At the DFT (r2SCAN) level, orthorhombic ordered In₀.₆₂₅Al₀.₃₇₅P₀.₁₂₅Sb₀.₈₇₅ [Pmm2] shows a mh* (harmonic average over directions) of 0.100 m0. At the DFT (r2SCAN) level, orthorhombic ordered Cd₀.₂₅Hg₀.₇₅S₀.₂₅Te₀.₇₅ [Amm2] shows a computed band gap Eg of 0.0 eV. At the MACE-MPA-0 (machine-learned potential) level, cubic ThRhSb [F4̄3m] shows a mean atomic volume of 25 Å³ per atom. At the WC level, Ag3BiSe4 [Pmn21] shows a mean density of states in a window of roughly ±0.4 eV centred on EF of 0.597 states/eV per atom.